formula & case & functional & remark & initial-state Zn 1s core-level shift (CLS) from the mean Zn binding energy in the defect-free film [eV] & initial-state contribution to the Zn 1s binding energy shift, referenced to the same atom with no defect present [eV] \\
\hline
amorphous InGaZnO4 & Zn atom (bonded to 4 O; 2.58 Å from the defect) at interstitial H (charge -1; as H on metal; nearest metals Zn at 1.6 Å, In at 1.9 Å, Zn at 2.6 Å, Ga at 3.0 Å and In at 3.3 Å) & r2SCAN & not checked against measurements; a learned potential made the glass; usually not the lowest form at this charge; without the cell's charged background, about 0.2 eV higher per unit of positive charge; with the core hole its sign may differ & 0.22 & 0.19 \\